SrCaInN (Cmcm), Ba substituting for Ca, 1 in 8 | SevenNet-l3i5 (machine-learned potential) | ΔE_sub 1.08 eV
BiTaO4 (Pnc2), Ga substituting for Bi, 1 in 4 | HSE06 | ΔE_sub -0.98 eV
SrPtZn (P-6m2), In on the Zn site (In_Zn), 1 of 8 replaced | PBEsol | ΔE_sub 0.17 eV
BaSrMn2O5 (P4/mmm), Zn on the Mn site (Zn_Mn), 1 of 8 replaced | PBEsol (remark: not the ground state) | ΔE_sub 0.43 eV